{"compound": "amorphous InGaZnO4", "system": "O atom (bonded to 2 In, 1 Ga and 1 Zn; 3.13 Å from the defect) at an O vacancy (charge +2; the missing O was bonded to 2 In and 1 Ga; nearest metals Ga at 2.4 Å, In at 2.5 Å, In at 2.5 Å, Ga at 3.0 Å and Zn at 3.1 Å)", "method": "r²SCAN", "remark": "not checked against measurements; a learned potential made the glass; without the cell's charged background, about 0.2 eV higher per unit of positive charge; with the core hole its sign may differ", "initial-state O 1s core-level binding energy shift relative to the O average in the defect-free film [eV]": -0.07, "O 1s BE shift (initial state only, same atom, defective minus pristine) [eV]": 0.26}